Computed values

crystal	case	functional	remark	result
amorphous phase of InGaZnO4 (3 K/ps quench)	O atom (bonded to 1 In, 1 Ga and 2 Zn; 2.60 Å from the defect) at an O vacancy (charge 0; the missing O was bonded to 1 In, 1 Ga and 2 Zn; nearest metals Ga at 1.5 Å, Zn at 1.5 Å, In at 2.2 Å, Zn at 2.5 Å and Zn at 3.6 Å)	HSE06 on r²SCAN geometries	such values missed their lab check; a learned potential made the glass	nuclear quadrupole coupling constant C_Q of ¹⁷O -2.80 MHz
unpassivated clean AlN(10-10) surface	reaction H2O(g) → OH* + H* (dissociative adsorption; OH goes to the Al atom and H to the N atom) at two bonded surface atoms (bare Al and bare N), slab model with a 1.23 nm² lateral cell	rev-vdW-DF2//r²SCAN+rVV10	not checked against measurements	reaction energy from separated reactants to product -2.95 eV
bare α-Al2O3(0001)	ordered monolayer of the amine C8H19N (R-NH2 → RNH2*, R = octyl), 3.41 molecules per nm², 2 per cell	r²SCAN+rVV10 on rev-vdW-DF2 geometries	this kind of calculation missed its lab check; such changes were mostly too negative	ΔΦ (vacuum level shift, no band bending) -2.41 eV
amorphous SiO2 slab bearing 4.1 OH per square nanometer of surface	band of the umbrella of CH3 bonded to C (mixed with the wag of CH2 bonded to C and N; 4 modes per cell) at the reacting site before the step O-H* + O-Hf(NEtMe)3* → (O)2Hf(NEtMe)2* + HNEtMe (earlier: Hf(NEtMe)4 binds at O-H and loses NEtMe as HNEtMe), computational cell 1.5 nm² in area	r²SCAN+rVV10	such values missed their lab check in r2SCAN+rVV10; one small patch, and a learned potential made the glass	lowest harmonic frequency in the band 1378 cm-1; ν̃_harm of the band's highest-wavenumber component 1398 cm-1; harmonic vibrational frequency for an electric field normal to the surface 1388 cm-1; ν̃_harm for in-plane polarised light 1395 cm-1
Si(111), with one H on each top Si atom	etch step (*Si)3SiCl + HCl(g) → (*Si)2SiCl2 + *SiH (HCl breaking the Si-Si back bond), 1.15 nm² cell	r²SCAN+rVV10	this method missed its lab check on barriers; a higher saddle may lie on the way; a lower path may exist; other bonds change too	activation energy Ea, referenced to the adsorbed state 2.01 eV; transition-state energy relative to the separated reactants 1.84 eV; reverse reaction barrier with an intermediate as the initial state 1.78 eV
Ru(0001) surface with a monolayer of hydrogen adsorbed at fcc hollow sites	surface Ru atom (bonded to H and 9 Ru, and to O of the adsorbate; level with the adsorbate-free surface's top heavy atom) beside reacted O3 (split into H2O2 (with H2 from the slab, on Ru) and O (on Ru)), adsorbate coverage of 0.99 per nm²	PBEsol ΔSCF on r²SCAN+rVV10 geometries	other products may be lower	Ru 3d5/2 BE (vs. EF, one-point calibration to experiment) 280.01 eV; Ru 3d5/2 BE shift from the substrate signal 0.02 eV
O3 on fluorinated m-HfO2(-111), surface F density 18.3 × 10¹⁴ cm⁻²	adsorbed as the whole molecule, 0.76 per square nanometre	r²SCAN+rVV10	not checked against measurements; the surface is metastable, as it has a lower form	binding energy to the surface (negative if bound) -0.52 eV
clean Mo(110) surface	reaction [C4H9O3P]H* + MoOCl4 → [C4H9O3P]MoOCl3* + HCl at a full inhibitor layer of butylphosphonic acid (bound by BuPO3H2 → PC4H10O3* + ½ H2; 5.9 per nm²), 1.54 nm² of surface per supercell	r²SCAN+rVV10	not checked against measurements; from a constrained structure, not a true saddle; its electronic state is in doubt; the adsorbed precursor is ionized, so this holds only at about one per cell	activation energy Ea referenced to the adsorbed state 5.17 eV
O2 adsorbed on the (100) facet of RuAl with Al as the terminating layer	-	RPBE//rev-vdW-DF2	the same calculation in rev-vdW-DF2 missed its lab check on binding energies	harmonic free energy of adsorption at 10 Pa and 200 °C -1.72 eV; harmonic free energy of adsorption at 10 Pa and 300 °C -1.49 eV; harmonic free energy of adsorption at 10 Pa and 400 °C -1.25 eV
reaction Al(CH3)(Cp)* → Al(Cp)* + CH3* on Al/Rh-terminated RhAl(110)	-	RPBE//rev-vdW-DF2	this method puts whole depositions too far uphill	ΔE of reaction with adsorbates at infinite separation -0.23 eV
Ir(111), with a quarter layer of O in fcc hollows (2×2)	S atom (bonded to 2 H, and to Ir of the surface) of intact adsorbed H2S, coverage 0.98 per nm²	RPBE ΔSCF on r²SCAN+rVV10 geometries	-	S 2p3/2 BE (vs. EF, one-point calibration to experiment) 163.84 eV
the gas-phase ion-pair formation e⁻ + GeBr3I → GeBr3⁺ + I⁻ + e⁻	-	B2GP-PLYP-D3(BJ)//ωB97X-D3(BJ)	not checked against measurements	0 K thermochemical threshold energy 7.60 eV
amorphous In-Zn-O with In:Zn = 1:5	O atom (bonded to 3 In and 2 Zn; 3.06 Å from the defect) at interstitial H (charge +1; as a hydroxyl; nearest metals Zn at 2.4 Å, Zn at 2.4 Å, Zn at 2.6 Å, Zn at 2.7 Å and Zn at 2.7 Å)	HSE06 on r²SCAN geometries	such values missed their lab check; a learned potential made the glass	nuclear quadrupole coupling constant C_Q of ¹⁷O 3.10 MHz
amorphous Ga2O3	Ga atom (bonded to 4 O; 3.03 Å from the defect) at an O vacancy holding two H (charge +2; as one H on metal and a hydroxyl; the missing O was bonded to 3 Ga; nearest metals Ga at 1.8 Å, Ga at 1.9 Å, Ga at 2.4 Å, Ga at 3.1 Å and Ga at 3.5 Å)	DFT (r2SCAN)	not checked against measurements; a learned potential made the glass; without the cell's charged background, about 0.2 eV higher per unit of positive charge; with the core hole its sign may differ	initial-state chemical shift of the Ga 1s binding energy from its mean in the defect-free film -0.14 eV; initial-state contribution to the Ga 1s binding energy shift, referenced to the same atom with no defect present 0.02 eV
Pca2₁ HfO2 with 3.12% Sn on the cation sites	relaxed lattice parameters and positions (zero stress), one Hf31SnO64 SQS, no configurational averaging	DFT (r2SCAN)	-	εr^S (static, mean) 21.6; static dielectric constant for E ∥ a (long axis), clamped cell 19.0; εb at fixed strain (static) 23.6; κ along the polar axis c (static, fixed strain) 22.3
amorphous Ga-Zn oxide (Ga:Zn = 1:1)	O atom (bonded to 2 Ga and 1 Zn at 1.86 to 1.92 Å), defect-free, quenched sample 2	HSE06 on r²SCAN geometries	such values missed their lab check; a learned potential made the glass	nuclear quadrupole coupling constant C_Q of ¹⁷O 5.38 MHz